DFT results

Formula	Symmetry	Case	Theory	Remark	Result
the aqueous cleavage of the Si-N bond of Si(NH2)2(OH)-NHSiH3 (a cluster model of silicon nitride) by HF	-	4 further explicit waters, etchant at 1 mol/L, associative path	ωB97M-V/C-PCM//B3LYP-D4	this method missed its lab check	Gibbs free energy of the reactant complex relative to the separated reactants at 25 °C 4.4 kJ mol⁻¹; first transition-state free energy referenced to the reactants at infinite separation (silicon–fluorine bond formation, 25 °C) 20.9 kJ mol⁻¹; relative free energy ΔG of the adduct IM1 at 25 °C (separated reactants taken as zero) -38.8 kJ mol⁻¹; Gibbs free energy of the second transition state (H transfer) relative to the separated reactants at 25 °C 19.3 kJ mol⁻¹; relative Gibbs energy of the adduct INT2 (25 °C, separated reactants as zero) 12.1 kJ mol⁻¹; ΔG(TS3, 2 H transfers) vs. separated reactants at 25 °C 18.3 kJ mol⁻¹
amorphous In-Ga oxide (In:Ga = 1:1)	-	O atom (bonded to 3 Ga; 3.86 Å from the defect) at an O vacancy holding one H (charge -1; as H on metal; the missing O was bonded to 3 In and 1 Ga; nearest metals Ga at 1.5 Å, In at 2.4 Å, In at 2.4 Å, In at 2.5 Å and Ga at 3.6 Å)	DFT-r2SCAN	not checked against measurements; a learned potential made the glass; it may ionize in a larger cell; metals trap two of the electrons, and in HSE06 such forms are almost never as stable as charge +1; without the cell's charged background, about 0.2 eV higher per unit of positive charge; with the core hole its sign may differ	ΔEB(O 1s, initial state) with respect to the pristine-film O average 0.21 eV; initial-state contribution to the O 1s binding energy shift, referenced to the same atom with no defect present -0.14 eV
4H-SiC(0001) passivated by one H per top Si atom	-	reaction Si-H* + InMe3 → Si-InMe2* + CH4 (ligand exchange on a hydrogen-ended surface), 0.98 nm² surface cell	r2SCAN+rVV10	not checked against measurements; on the hexagonally stacked one of this polytype's two terraces	reactant adsorption energy (negative if bound) -0.42 eV; energy of the separated products relative to the separated reactants -0.92 eV; net energy change for adsorption plus surface reaction, starting from separated reactants and excluding product desorption -1.08 eV; desorption energy of the gas-phase product 0.16 eV
CHOH adsorbed on Mo(321) precovered with 3.6 N(CH3)2 per nm²	-	1.11 nm² cell	r2SCAN+rVV10//rev-vdW-DF2	the same calculation in rev-vdW-DF2 missed its lab check on clean surfaces; an adsorbed state may be short-lived	ΔE_form with CH4, H2O and H2 gases as the energy reference 1.34 eV; adsorption energy penalty vs. the clean surface (positive = weaker binding) 0.32 eV
oxygen vacancy with incorporated nitrogen near the interface between amorphous La2O3 and the amorphous SiO2 beneath it	-	z = 1.8 Å into amorphous La2O3, with z = 0 at interface 1	DFT-r2SCAN	one site in one model; the defect moves or rebonds away from this site; a lower structure may be missing; the passivant doesn't stay bonded at the defect; an unsure charge correction; its depth differs with its charge; not checked against measurements	binding energy with respect to atomic N (positive = exothermic binding) at EF = EV of amorphous La2O3 6.38 eV
α-AlF3(01-12), six-coordinated site	-	reaction Al(TMEDA)* + 3 F* → Al vacancy + AlF3(TMEDA)(g) (TMEDA = tetramethylethylenediamine) at a top Al atom (originally bonded to 6 F), surface unit cell of 1.92 nm²	ωB97M-V//r2SCAN+rVV10	not checked against measurements	ΔE_des of the etch product 6.30 eV
(101)-oriented α-cristobalite SiO2 with 4.9 × 10¹⁴ surface OCH3 groups/cm²	-	surface O atom (bonded to Si, and to B of the adsorbate; 1.2 Å below the adsorbate-free surface's top heavy atom) beside reacted BCl3 (split into BCl2 (on O) and CH3Cl (with CH3 from the slab, with no bond to the surface)), adsorbed at an areal density of 0.61/nm²	r2SCAN+rVV10	other products may be lower	bond distance R(O–Si) 1.63 Å; length of the O-B bond to the adsorbed species 1.33 Å
bixbyite In2O3	Ia-3, cubic	Mg_In–Zn_In center, charge -1, spin 1/2, on the In site with 6 O at a mean 2.18 Å and the In site with 6 O at a mean 2.19 Å, about C1 symmetry, nucleus: In with 6 O at 2.15 to 2.20 Å, 2.17 Å from the atom with the most spin	r2SCAN on HSE06 geometries	this charge is never the stable one; the isotropic part lacks core polarization	A_iso(¹¹⁵In) -116 MHz; ¹¹⁵In dipolar hyperfine coupling T (A∥ = A_iso + 2T) -3.12 MHz
gas-phase dissociative electron attachment e⁻ + SbCl3(OMe2) → SbCl2(OMe2) + Cl⁻	-	-	PBE0-D3(BJ)//ωB97X-D3(BJ)	not checked against measurements	thermochemical threshold Eth(0 K) -0.11 eV
Sn on B's site beside O on N's site in free-standing monolayer h-BN	-	-	r2SCAN+rVV10	depends on the cell's size; a lower bound, as the guest's own compounds aren't counted; not checked against measurements	E_form (neutral), B-rich, μ_Sn set by α-Sn, μ_O set by O2 gas -0.50 eV; E_form (neutral), N-rich, μ_Sn set by α-Sn, μ_O set by O2 gas -0.50 eV
Si3H8* → SiH3SiH2SiH2* + H* on Co/Si-terminated CoSi(100) with 3.2 Me-amd per nm²	-	1.56 nm² cell, Me-amd: N,N'-dimethylacetamidinate	optB88-vdW//rev-vdW-DF2	the same calculation in rev-vdW-DF2 missed its lab check on clean surfaces' barriers; the layer rearranges into a lower form than its reference; the layer has a lower arrangement that the search missed	reverse barrier referenced to the products adsorbed separately 0.90 eV
amorphous In-Ga-Zn oxide (In:Ga:Zn = 3:2:1)	-	O atom (bonded to 3 In and 1 Zn at 2.11 to 2.37 Å), defect-free, quenched sample 4	LAK on r2SCAN geometries	such values missed their lab check; a learned potential made the glass	nuclear quadrupole coupling constant C_Q of ¹⁷O 5.02 MHz
O vacancy close to the GaN(0001)/Al2SiO5 interface	-	1.1 Å into the amorphous Al2SiO5 from interface 2, the N face, (000-1), of GaN against Al2SiO5, total charge 0, reaction: among the atoms of the O vacancy + H2, a step that breaks Al-Si and H-H and forms Al-H, Al-H, Al-H, O-Si and Si-H	HISS + transition-state theory with a kT/h prefactor	one path at one site in one model; a more direct path may be much lower; not checked against measurements	base-10 logarithm of the zero-point-corrected forward rate in s⁻¹ at 125 °C -14.0; base-10 logarithm of the zero-point-corrected forward rate in s⁻¹ at 400 °C -2.8; log10 of the ZPE-corrected reverse rate constant in s⁻¹ at 125 °C -16.1; log10 of the ZPE-corrected reverse rate constant in s⁻¹ at 400 °C -4.0
gaseous Sb(SiMe3)Cl2	-	name: dichloro(trimethylsilyl)antimony	r2SCAN-D4//ωB97X-D3(BJ)	not checked against measurements	ionization energy without geometry relaxation 8.28 eV; IP_ad 7.87 eV; EA_vert 0.42 eV; EA (adiabatic) 1.83 eV; E(neutral) − E(anion) at the anion's equilibrium geometry 3.37 eV
zinc diffusion along the Σ11 (113)[1-10] symmetric tilt grain boundary in face-centered cubic rhodium	-	-	DFT-r2SCAN	this method missed its lab check	activation energy for migration of the Zn–vacancy pair on Rh sites along [1-10] 0.92 eV; activation energy for migration of the Zn–vacancy pair on Rh sites along [33-2] 1.71 eV
shorted metal-ferroelectric-metal structure of Pca2_1 Hf0.5Zr0.5O2(001) with Ti-terminated TiN(111) as top and bottom electrodes	-	8 cation planes thick, ordered alloy, rock-salt TiN strained to fit the film, single domain, polarization counted from cubic fluorite, with Ga in place of all the outermost cations and 1/2 O removed for each outermost cation at its top interface, polarized toward the top interface, at the interface that the polarization points away from	r2SCAN+rVV10	not checked against measurements; an interface reacted	out-of-plane separation Δz between the film's outermost cations and the electrode's terminating plane 2.80 Å; buckling of the interfacial electrode plane 0.14 Å; Q_Bader/A of the electrode's nearer half 6.24 e/nm²; mean Bader charge on the outermost oxygen atoms of the film -1.40 e; maximum height of the film's O atoms above its outermost cation plane 1.70 Å
amorphous GaZnO_x (Ga/Zn = 1/2)	-	O atom (bonded to 3 Zn; 2.75 Å from the defect) at an O vacancy with one H 3.8 Å away (charge -1; as H on metal; the missing O was bonded to 2 Ga and 1 Zn; the metals nearest to the vacant site are Zn at 1.7 Å, Ga at 1.8 Å, Zn at 2.1 Å, Zn at 2.4 Å and Zn at 2.8 Å)	LAK on r2SCAN geometries	such values missed their lab check; a learned potential made the glass; metals trap two of the electrons, and in HSE06 such forms are almost never as stable as charge +1	nuclear quadrupole coupling constant C_Q of ¹⁷O 4.96 MHz
hexagonal La2O3	P-3m1, trigonal	N_O–Si_La center, charge +3, spin 1/2, on the O site with 4 La at a mean 2.39 Å, about C1 symmetry, nucleus: O with 1 N at 1.36 Å and 4 La at 2.71 to 3.03 Å, 1.36 Å from the atom with the most spin	DFT-HSE06	-	oxygen-17 hyperfine interaction tensor eigenvalue closest to zero 18.5 MHz; ¹⁷O principal hyperfine coupling constant (middle by magnitude) 22.3 MHz; ¹⁷O A-tensor eigenvalue of largest magnitude -127 MHz; core contribution to the ¹⁷O Fermi contact term 40.0 MHz
dissociation of adsorbed (CH3)3CNH2 into adsorbed CH3C(CH2)(CH3)NH2 and H on O-precovered Ru(0001) (9.8 O atoms per nm²)	-	1.02 nm² surface supercell	r2SCAN+rVV10//rev-vdW-DF2	the same calculation in rev-vdW-DF2 missed its lab check on clean surfaces' barriers	Ea from the adsorbed reactant 0.79 eV; change in transition-state energy from the clean surface, with both energies relative to the gas -0.07 eV
bixbyite Y2O3	-	Hf_Y, on Y bonded to 6 O at 2.28 Å on average, magnetization 1 μB per cell at charge 0 and 0 μB per cell at charge -1, not the lowest-energy form at charge -1	HISS	-	total mass-weighted distortion ΔQ (0/-1) 2.16 amu^½ Å; maximum atomic displacement between charge states 0 and -1 0.11 Å
an O vacancy holding one H in amorphous Sn-Zn oxide (Sn:Zn = 1:2)	-	Fermi level at the conduction band minimum, against ½O2 and ½H2	DFT-r2SCAN	a learned potential made the glass; not checked against measurements	SD of E_form over sites (charge state +1) 0.28 eV
wurtzite ZnO	-	Cu_Zn–Mg_Zn center, charge +1, spin 1, about C1 symmetry, nucleus: O with 1 Cu at 1.89 Å and 3 Zn at 1.99 to 2.04 Å, 1.89 Å from the atom with the most spin	PBEsol on HSE06 geometries	-	¹⁷O hyperfine coupling (Axx + Ayy + Azz)/3 -6.33 MHz; ¹⁷O anisotropic HFCC A_aniso (A∥ = A_iso + 2A_aniso) -6.84 MHz; ¹⁷O CQ -1.36 MHz; spin density integrated over the atom's Voronoi cell 0.148 electrons
(0001) face of β-Si3N4 bearing 6.0 NH2 and 6.0 NH per 100 Å²	-	reaction N-H* + Si3H8 → N-SiH2(SiH3)* + SiH4 (first ligand exchange), 1.50 nm² surface cell	r2SCAN+rVV10	-	Δμz per cell (z outward, surface after the step minus surface before, any gaseous product removed) -0.32 e Å
Cl→Rh substitution (Cl in place of Rh) at the Σ3 (111)[1-10] symmetric tilt GB in CsCl-structure RhAl	-	substitutional at the most open Rh site, one solute per 0.61 nm²	DFT-r2SCAN	not checked against measurements	energy of the segregated solute minus that of the solute on a substitutional site in bulk RhAl -1.36 eV